Simulation summary

r2SCANh run on Hg2MgZn3S4Se2 (Pm, No. 6) (remark: doubtful: it includes the strain energy of another functional's geometry) finished: energy of mixing from HgZn2S2Se and HgMg2S2Se in the R3m structure = 4.343 meV/atom